Calculated properties

## sapphire (alumina), Sc substituting for Al (ScAl), q = -1, S = 1/2, n<sub>def</sub> = 1 × 10²⁰ cm⁻³, no scattering by free electrons or holes
r2SCAN + T-matrix and Boltzmann transport results
remark: this method missed its lab check on dopants that give free carriers; the defect's scattering is probably a little low; leaves out scattering by the defect's spin or reorientation
lattice thermal conductivity perpendicular to the c axis at room temperature: 33.1 W/(m K)
lattice thermal conductivity along the c axis at room temperature: 34.0 W/(m K)

## amorphous indium gallium zinc oxide with an atomic ratio of In:Ga:Zn = 2:1:2, O atom (neighbours Zn at 1.88 Å (which has 4 O), Zn at 1.93 Å (3 O), In at 2.03 Å (5 O); 2.92 Å from the defect) at an O vacancy holding one H (charge -1; as H on metal; the missing O was bonded to 2 In and 2 Zn; nearest metals In at 2.0 Å, Zn at 2.0 Å, In at 2.1 Å, Zn at 2.3 Å and Ga at 3.4 Å)
r²SCAN results
remark: such values missed their lab check; a learned potential made the glass; it may ionize in a larger cell; metals trap two of the electrons, and in HSE06 such forms are almost never as stable as charge +1
¹⁷O NMR quadrupolar coupling parameter C_Q: 3.15 MHz
asymmetry parameter η of the electric field gradient tensor: 0.73

## SiH<sub>3</sub>CH<sub>3</sub> adsorbed on the N(CH<sub>3</sub>)<sub>2</sub>-precovered Si-terminated Mo<sub>3</sub>Si(110) surface (3.7 N(CH<sub>3</sub>)<sub>2</sub>/nm²), surface cell area 1.35 nm²
r2SCAN+rVV10//rev-vdW-DF2 results
remark: the same calculation in rev-vdW-DF2 missed its lab check on clean surfaces; the layer rearranges into a higher form than its reference, and a lower one may exist; the search may have missed a lower arrangement of the layer
surface binding energy of the adsorbate, E<sub>b</sub> (negative if bound): -1.25 eV
change in adsorption energy relative to the clean surface (positive = weaker binding): 0.29 eV

## thermal Ir ALD on Ir(211) with [Ir(hfac)(CO)<sub>2</sub>] as precursor and H<sub>2</sub> as co-reactant, doses: 10 Pa for 2 s then 100 Pa for 10 s, with 5 s purges, hfac: hexafluoroacetylacetonate
a mean-field microkinetic model on RPBE//rev-vdW-DF2 (worse than guessing on published processes) results
remark: this model missed its lab check; every site acts as a step edge in the model; the precursor already loosens a ligand as it lands; the model has no sink for the precursor's carbon, so any that stays limits growth; near this end, the cycles swing, perhaps falsely, and their mean is taken
T<sub>low</sub> of the atomic layer deposition window, scanned from 50 to 400 °C: 150 °C

## bare Ru(0001), band of the antisymmetric stretch of H bonded to Ru and Si (mixed with the symmetric stretch of H bonded to Ru and Si; 2 modes per cell) at the reacting site after the step SiH3(NiPr2) → SiH3* + NiPr2*, 1.0 nm² cell
PBEsol results
remark: not checked against measurements; the product may have lower forms
IR intensity per cell with the field normal to the surface: 2.3 km/mol

## transfer of one fluorine atom from IrF<sub>6</sub>* to the surface, leaving IrF<sub>5</sub>*, on IrAl(110) (Al/Ir-terminated, 6.8 preadsorbed CH<sub>3</sub>/nm²), surface cell area 1.02 nm²
rev-vdW-DF2 results
remark: this method missed its lab check on clean surfaces' barriers; the saddle has no imaginary mode on a rigid slab; it binds differently on the clean surface
coverage-induced shift of the transition-state energy from its clean-surface value, both relative to the gas phase: 0.40 eV

## pristine (-111) facet of m-ZrO<sub>2</sub>, O atom (bonded to H and O; donating an H bond to O) of intact adsorbed H2O2, adsorption density 0.75 nm⁻²
r2SCAN on r2SCAN+rVV10 geometries results
remark: at best metastable, as a reacted form is lower
ground-state QTAIM charge of O: -0.63 e

## single Zr adatom at a close-packed step on the Pt(100) surface
transition-state theory on r2SCAN+rVV10 results
remark: this method missed its lab check on barriers; the adatom is metastable, as it's lower once it enters or rearranges the surface; the program warned about an electronic state; the prefactor is assumed, and may be tenfold off
frequency per pathway of exchange descent at the step edge at 25 °C: 36000 s⁻¹
frequency per pathway of exchange descent at the step edge at 100 °C: 1.4e+06 s⁻¹
frequency per pathway of exchange descent at the step edge at 250 °C: 9.2e+07 s⁻¹
frequency per pathway of exchange descent at the step edge at 400 °C: 9.3e+08 s⁻¹